Calculated properties

one Kr atom on free-standing monolayer h-BN with a ten-atom hole (two fused rings) whose 8 rim atoms each carry one H, the relaxed defect's two sides differ, and one is called the upper, at the transition state for passing through; r2SCAN+rVV10; harmonic wavenumber of the guest with the sheet held still (highest mode) 107 cm-1
single F atom on freestanding pristine 1L h-BN, transition-state structure for through-plane transport; r2SCAN+rVV10 (remark: bonds of the sheet break open); harmonic wavenumber of the guest with the sheet held still (highest mode) 947 cm-1; harmonic wavenumber of the guest with the sheet held still (2nd highest mode) 419 cm-1; harmonic wavenumber of the guest with the sheet held still (3rd highest mode, negative if imaginary) -232 cm-1
one He atom on free-standing monolayer h-BN with a four-atom hole (one N and its three neighbours) whose 6 rim atoms are replaced by O, transition-state structure for through-plane transport; r2SCAN+rVV10; harmonic wavenumber of the guest with the sheet held still (highest mode) 287 cm-1; harmonic wavenumber of the guest with the sheet held still (2nd highest mode) 258 cm-1; imaginary wavenumber along the path with the sheet held still 148 cm-1
one NO molecule on free-standing monolayer h-BN with a triangular nine-atom hole (six B and three N) whose 9 rim atoms each carry one H, at the transition state for passing through; r2SCAN+rVV10; harmonic wavenumber of the guest with the sheet held still (highest mode) 1948 cm-1; harmonic wavenumber of the guest with the sheet held still (2nd highest mode) 132 cm-1; imaginary wavenumber along the path with the sheet held still 122 cm-1
single Xe atom on freestanding graphene with a pore formed by removing one C₆ ring and replacing the 6 edge atoms with N, transition-state structure for through-plane transport; r2SCAN+rVV10; harmonic wavenumber of the guest with the sheet held still (highest mode) 142 cm-1; harmonic wavenumber of the guest with the sheet held still (2nd highest mode) 139 cm-1; imaginary wavenumber along the path with the sheet held still 105 cm-1
one Si atom on free-standing graphene with a single C vacancy, where it lands; r2SCAN+rVV10; harmonic wavenumber of the guest with the sheet held still (highest mode) 647 cm-1; harmonic wavenumber of the guest with the sheet held still (2nd highest mode) 646 cm-1; harmonic wavenumber of the guest with the sheet held still (3rd highest mode) 296 cm-1
single C atom on freestanding 1L h-BN with one V_B defect, transition-state structure for through-plane transport; r2SCAN+rVV10; harmonic wavenumber of the guest with the sheet held still (highest mode) 1146 cm-1; harmonic wavenumber of the guest with the sheet held still (2nd highest mode) 1143 cm-1; harmonic wavenumber of the guest with the sheet held still (3rd highest mode, negative if imaginary) -260 cm-1
single P atom on freestanding 1L h-BN with one V_B defect, where it comes down on the surface; r2SCAN+rVV10; harmonic wavenumber of the guest with the sheet held still (highest mode) 522 cm-1; harmonic wavenumber of the guest with the sheet held still (2nd highest mode) 522 cm-1; harmonic wavenumber of the guest with the sheet held still (3rd highest mode) 504 cm-1
single CH₄ molecule on freestanding graphene with a pore formed by removing one six-carbon ring and capping each of the 6 edge atoms with one H, transition-state structure for through-plane transport; r2SCAN+rVV10; harmonic wavenumber of the guest with the sheet held still (7th highest mode) 1423 cm-1; harmonic wavenumber of the guest with the sheet held still (8th highest mode) 1356 cm-1; harmonic wavenumber of the guest with the sheet held still (9th highest mode) 1333 cm-1; harmonic wavenumber of the guest with the sheet held still (10th highest mode) 623 cm-1; harmonic wavenumber of the guest with the sheet held still (11th highest mode) 602 cm-1; harmonic wavenumber of the guest with the sheet held still (12th highest mode) 364 cm-1
one Br atom on free-standing pristine monolayer h-BN, at the transition state for passing through; r2SCAN+rVV10 (remark: bonds of the sheet break open); harmonic wavenumber of the guest with the sheet held still (highest mode) 313 cm-1; harmonic wavenumber of the guest with the sheet held still (2nd highest mode) 176 cm-1
one Ne atom on free-standing graphene with a six-atom hole (one ring), at the transition state for passing through; r2SCAN+rVV10 (remark: within the noise); harmonic wavenumber of the guest with the sheet held still (2nd highest mode) 88 cm-1; imaginary wavenumber along the path with the sheet held still 30 cm-1
one B atom on free-standing pristine monolayer h-BN, where it lands; r2SCAN+rVV10; harmonic wavenumber of the guest with the sheet held still (highest mode) 507 cm-1; harmonic wavenumber of the guest with the sheet held still (2nd highest mode) 353 cm-1; harmonic wavenumber of the guest with the sheet held still (3rd highest mode) 206 cm-1
one Xe atom on free-standing monolayer h-BN with a triangular nine-atom hole (six B and three N) whose 9 rim atoms each carry one H, at the transition state for passing through; r2SCAN+rVV10 (remark: within the noise); harmonic wavenumber of the guest with the sheet held still (highest mode) 87 cm-1; harmonic wavenumber of the guest with the sheet held still (2nd highest mode) 79 cm-1; imaginary wavenumber along the path with the sheet held still 18 cm-1
one Se atom on free-standing pristine hexagonal bilayer SiO2, at the transition state for passing through; r2SCAN+rVV10; harmonic wavenumber of the guest with the sheet held still (highest mode) 155 cm-1; harmonic wavenumber of the guest with the sheet held still (2nd highest mode) 154 cm-1